a ferroelectric orthorhombic (Pca2_1) Hf₀.₅Zr₀.₅O₂ (001) film sandwiched between short-circuited SrO-terminated SrVO₃(001) electrodes (8 cation planes thick, ordered alloy, cubic perovskite SrVO3 strained to fit the film, abrupt single-domain model, polarization counted from cubic fluorite) was studied in PBEsol on r²SCAN+rVV10 geometries (remark: the same calculation in r2SCAN+rVV10 missed its lab check; the electrode is strained by up to 6.8%; sensitive to spin; includes any change in the interface's bonding), where its change in the electron barrier on polarization switching (pointing away from the electrode minus toward it) equals -0.73 eV. Within RPBE on r²SCAN+rVV10 geometries, a shorted capacitor of polar (Pca21) Hf0.5Zr0.5O2 (001) between W(110) electrodes (8 cation planes thick, ordered alloy, bcc W strained to fit the film, single domain, polarization counted from cubic fluorite, with Si in place of all the outermost cations at its top interface, at the bottom electrode) (remark: the same calculation in r2SCAN+rVV10 missed its lab check; an interface reacted; includes any change in the interface's bonding) is found to have a change in the electron barrier on polarization switching (pointing away from the electrode minus toward it) of -0.53 eV. the short-circuited Mo(110)/Pca2_1-Hf₀.₅Zr₀.₅O₂(001)/Mo(110) heterostructure (8 cation planes thick, ordered alloy, bcc Mo strained to fit the film, single domain, polarization counted from cubic fluorite, with Si in place of all the outermost cations at its top interface, at the top electrode) was studied in PBEsol with a finer k-mesh on r²SCAN+rVV10 geometries (remark: the same calculation in r2SCAN+rVV10 missed its lab check; an interface reacted; includes any change in the interface's bonding), where its change in the electron barrier on polarization switching (pointing away from the electrode minus toward it) equals 0.65 eV. the short-circuited Ir(110)/Pca2_1-Hf₀.₅Zr₀.₅O₂(001)/Ir(110) heterostructure (idealized single-domain stack with sharp interfaces, ordered alloy film of 8 cation planes, its in-plane lattice imposed on cubic close-packed Ir, polarization taken as the change from cubic fluorite) was studied in RPBE on r²SCAN+rVV10 geometries (remark: the same calculation in r2SCAN+rVV10 missed its lab check; includes any change in the interface's bonding), where its change in the electron barrier on polarization switching (pointing away from the electrode minus toward it) equals -0.37 eV. tetragonal (P4mm) PbZr₀.₅Ti₀.₅O₃(001) sandwiched between short-circuited Ni(001) electrodes (thickness 17 cation planes, PbO termination, alloy modelled as an ordered structure, fcc Ni electrodes lattice-matched to the film, single-domain) was studied in PBEsol with a finer k-mesh on r²SCAN+rVV10 geometries (remark: the same calculation in r2SCAN+rVV10 missed its lab check; an interface reacted; includes any change in the interface's bonding), where its change in the electron barrier on polarization switching (pointing away from the electrode minus toward it) equals 0.16 eV. Within LDA on r²SCAN+rVV10 geometries, tetragonal (P4mm) PbZr₀.₅Ti₀.₅O₃(001) sandwiched between short-circuited Pd(001) electrodes (16 cation planes thick, ending in (Zr,Ti)O2 below and PbO above, ordered alloy, fcc Pd strained to fit the film, single domain, at the bottom electrode) (remark: the same calculation in r2SCAN+rVV10 missed its lab check; sensitive to the k-mesh; sensitive to spin; an interface reacted; includes any change in the interface's bonding) is found to have a change in the electron barrier on polarization switching (pointing away from the electrode minus toward it) of 1.15 eV. Within PBEsol with a finer k-mesh on r²SCAN+rVV10 geometries, the short-circuited Mo(110)/Pca2_1-ZrO₂(001)/Mo(110) heterostructure (8 cation planes thick, bcc Mo strained to fit the film, abrupt single-domain model, polarization counted from cubic fluorite, with 1/2 N added for each outermost cation at its top interface, at the top electrode) (remark: the same calculation in r2SCAN+rVV10 missed its lab check; includes any change in the interface's bonding) is found to have a change in the electron barrier on polarization switching (pointing away from the electrode minus toward it) of 0.58 eV. a shorted capacitor of polar (Pca21) ZrO2 (001) between Ti(0001) electrodes (8 cation planes thick, hcp Ti strained to fit the film, abrupt single-domain model, polarization counted from cubic fluorite) was studied in LDA on r²SCAN+rVV10 geometries (remark: the same calculation in r2SCAN+rVV10 missed its lab check; includes any change in the interface's bonding), where its change in the electron barrier on polarization switching (pointing away from the electrode minus toward it) equals 0.30 eV. a short-circuited TiN(111)/HfO₂(001)/TiN(111) capacitor with a polar Pca2_1 film and Ti-terminated electrodes (8 cation planes thick, rock-salt TiN strained to fit the film, abrupt single-domain model, polarization counted from cubic fluorite, with 1/2 O removed and 1/2 N added for each outermost cation at its top interface, at the bottom electrode) was studied in PBEsol with a finer k-mesh on r²SCAN+rVV10 geometries (remark: the same calculation in r2SCAN+rVV10 missed its lab check; a band edge is near the Fermi level in r2SCAN+rVV10, so carriers may spill into the film; electrons in the film probably pin an interface's barrier; includes any change in the interface's bonding), where its change in the electron barrier on polarization switching (pointing away from the electrode minus toward it) equals -0.22 eV. tetragonal (P4mm) PbZr₀.₅Ti₀.₅O₃(001) sandwiched between short-circuited Cr(001) electrodes (17 cation planes thick, ending in PbO, ordered alloy, bcc Cr strained to fit the film, abrupt single-domain model) was studied in PBEsol on r²SCAN+rVV10 geometries (remark: the same calculation in r2SCAN+rVV10 missed its lab check; sensitive to spin; a band edge is near the Fermi level in r2SCAN+rVV10, so carriers may spill into the film; electrons in the film probably pin an interface's barrier; includes any change in the interface's bonding), where its change in the electron barrier on polarization switching (pointing away from the electrode minus toward it) equals -0.09 eV. Within PBEsol on r²SCAN+rVV10 geometries, a PbZr₀.₅Ti₀.₅O₃(001) thin-film capacitor (polar tetragonal P4mm phase) with Rh-terminated RhAl(001) electrodes at zero bias (short circuit) (16 cation planes thick, ending in (Zr,Ti)O2 below and PbO above, ordered alloy, CsCl-type RhAl strained to fit the film, abrupt single-domain model, at the top electrode) (remark: the same calculation in r2SCAN+rVV10 missed its lab check; the electrode is strained by up to 5.2%; a band edge is near the Fermi level in r2SCAN+rVV10, so carriers may spill into the film; includes any change in the interface's bonding) is found to have a change in the electron barrier on polarization switching (pointing away from the electrode minus toward it) of 0.53 eV. Within LDA on r²SCAN+rVV10 geometries, the short-circuited Ru(0001)/Pca2_1-Hf₀.₅Zr₀.₅O₂(111)/Ru(0001) heterostructure (6 cation planes thick, ordered alloy, hcp Ru strained to fit the film, abrupt single-domain model, polarization counted from cubic fluorite, with Pt in place of the metal of the electrode's first plane at its top interface, at the bottom electrode) (remark: the same calculation in r2SCAN+rVV10 missed its lab check; includes any change in the interface's bonding) is found to have a change in the electron barrier on polarization switching (pointing away from the electrode minus toward it) of -0.20 eV.